Ti₄Pt₃NiSi₈ (Pm, no. 6), v_Si⁰ defect (next to 4 Pt and 2 Ti), 32-atom cell by r²SCAN => average DOS within approximately ±0.4 eV of the Fermi level 0.555 states/eV per atom
HfTiNb₂Ge₈ (C222, no. 21) by LDA => average DOS within approximately ±0.4 eV of the Fermi level 0.350 states/eV per atom
TiSn₂Se₆ (R-3, no. 148) by LDA => average DOS within approximately ±0.4 eV of the Fermi level 0.496 states/eV per atom
Si₄C₃Ge (P-43m, no. 215), Ga_Si defect, 1 in 32 by r²SCAN => average DOS within approximately ±0.4 eV of the Fermi level 0.124 states/eV per atom
AgAl₃ (P4/mmm, no. 123), Alᵢ⁰ defect, under -1% of biaxial strain in the (001) plane, 32-atom cell by GGA-PBE => average DOS within approximately ±0.4 eV of the Fermi level 0.308 states/eV per atom
gray tin (elemental tin) by MS2 => average DOS within approximately ±0.4 eV of the Fermi level 0.087 states/eV per atom
Si₇C (C2/m, no. 12), v_Si⁰ defect (site 1 of 7), 32-atom cell by GGA-PBEsol => average DOS within approximately ±0.4 eV of the Fermi level 0.151 states/eV per atom
MnPd₂Li (Fm-3m, no. 225), v_Li⁰ defect, 32-atom cell by GGA-PBE => average DOS within approximately ±0.4 eV of the Fermi level 0.328 states/eV per atom, spin polarization near EF -8.58 %, largest on-site spin moment 3.828 μB
NbTa3Si4 (Pmm2) by LDA => average DOS within approximately ±0.4 eV of the Fermi level 0.423 states/eV per atom
molybdenum mononitride (MoN) (P6₃/mmc, no. 194), Oᵢ⁰ defect, 32-atom cell by RPBE => average DOS within approximately ±0.4 eV of the Fermi level 0.415 states/eV per atom
YGe₃ (C2/c, no. 15), Hf_Y defect, 1 in 8 by GGA-PBEsol => average DOS within approximately ±0.4 eV of the Fermi level 0.312 states/eV per atom
Sn3Ge4C (P-43m) by GGA-PBE => average DOS within approximately ±0.4 eV of the Fermi level 0.357 states/eV per atom